DFT results

At the LC-ωPBE-D3(BJ)/SMD//B3LYP-D4 level, the aqueous oxidation of the Ge-Ge bond of Ge(OH)F2-GeH3 (a cluster model of germanium) by peracetic acid (3 further explicit waters, etchant at 1 mol/L, multistep oxidation) (remark: this method missed its lab check) shows a Gibbs free energy of the reactant complex relative to the separated reactants at 25 °C of 26.8 kJ mol⁻¹, a Gibbs energy of the first intermediate relative to the separated reactants (with the bond broken and nothing in its place, 25 °C) of 59.2 kJ/mol, a free energy of INT2 (bond broken, no replacement group bound) with respect to the isolated reactants at 25 °C of 60.5 kJ mol⁻¹, a Gibbs energy of the third transition state relative to the separated reactants (Ge-O forms, O-O breaks and 2 H transfers, 25 °C) of 126.6 kJ/mol and a Gibbs free energy change from the separated reactants to the product complex at 25 °C of -340.3 kJ mol⁻¹.
At the ωB97M-V/SMD//B3LYP-D4 level, the aqueous cleavage of the Si-N bond of Si(OSiH3)2(NH2)-NHSiH3 (a cluster model of silicon oxynitride) by OH⁻ with N(CH3)4⁺ (3 further explicit waters, etchant at 1 mol/L, its parts already together, associative path) (remark: this method missed its lab check) shows a Gibbs free energy of the reactant complex relative to the separated reactants at 25 °C of 31.1 kJ mol⁻¹, a relative Gibbs energy of TS1 (Si-O formation, 25 °C, separated reactants taken as zero) of 43.7 kJ mol⁻¹, a Gibbs free energy of the intermediate (adduct) relative to the separated reactants at 25 °C of -1.9 kJ mol⁻¹, a G(TS2) − ΣG(isolated reactants) for Si–N bond breaking with 2 H transfers at 25 °C of 32.9 kJ mol⁻¹ and a Gibbs free energy change from the separated reactants to the product complex at 25 °C of -41.1 kJ mol⁻¹.